DFT results

ZnMn3O7 [R-3], +2% biaxial strain in the (0001) plane / GGA-PBE / net magnetization: 0.8 Bohr magnetons per atom
WTi2 [I4/mmm] / GGA-PBE / electronic DOS in a window of about ±0.2 eV centered on the Fermi energy: 1.757 states/eV per atom / avg. Fermi velocity vF: 2.631 10⁵ m/s
GaInN₂ [R-3m, no. 166] / GGA-PBEsol / lowest q = 0 optical phonon frequency ν_opt (minus sign if imaginary): 127.1 cm⁻¹
HfTaNi6 [P-6m2] / LDA (VWN) / electronic DOS in a window of about ±0.2 eV centered on the Fermi energy: 0.466 states/eV per atom
C₄Hf₃Si₂W₃ [P3m1, no. 156], lattice parameters set to Hf₃W₃Al₂C₄ values / SCAN / electronic DOS in a window of about ±0.4 eV centered on the Fermi energy: 0.444 states/eV per atom
CdO₃SnZn [Imm2, no. 44] / MACE-MPA-0 (machine-learned potential) / volume per atom: 16 A^3/atom
AgS₂Zr [R3m, no. 160] / WC / calculated electronic band gap: 0.0 eV
As₄Ga₅P [I-4m2, no. 119] / GGA-PBE / length of lattice vector a: 4.033 angstrom / lattice parameter c: 28.43 angstrom / D_calc: 4.877 g cm⁻³ / average nearest-neighbor distance ⟨dNN⟩: 2.461 angstrom
S₆Se₂Sn₃Ti [Cm, no. 8] / PET-MAD-S 1.6+D3(BJ) (machine-learned potential) (remark: without LO-TO splitting) / top zone-centre optical mode: 344 cm⁻¹
Fe₅Y [P6/mmm, no. 191], under biaxial strain of -3% in the (0001) plane, other dimensions fixed / GGA-PBE / electronic DOS in a window of about ±0.2 eV centered on the Fermi energy: 0.783 states/eV per atom / spin polarization around the Fermi energy: 7.09 % / maximum local spin moment: 1.902 Bohr magnetons
KAuMnS2 [I-4m2] / GGA-PBEsol (remark: not the ground state; without LO-TO splitting) / top zone-centre optical mode: 264 cm⁻¹
As₃In₄P [R3m, no. 160] / GFN1-xTB (tight binding) / Hill-averaged shear modulus GH: 15.86 GPa / Young's modulus (Voigt–Reuss–Hill average): 43.47 GPa / elastic stiffness c11: 81.29 GPa / elastic stiffness c12: 45.46 GPa / elastic stiffness c13: 40.87 GPa / elastic stiffness c33: 86.86 GPa
InN₄Sc₂Y [I4/mmm, no. 139] / r2SCAN+SOC / CBM effective mass: 0.36 m₀
Mg₃O₄Zn [Pm-3m, no. 221] / PBE+D3(BJ) / bulk elastic modulus: 161 GPa
AlGaSb₂ [C2/m, no. 12], -1% isotropic strain within the (001) plane / PET-OMAD-S (machine-learned potential) / volume per atom: 22 A^3/atom
hcp Ti / GGA-PBEsol / electronic DOS in a window of about ±0.2 eV centered on the Fermi energy: 1.066 states/eV per atom / avg. Fermi velocity vF: 2.733 10⁵ m/s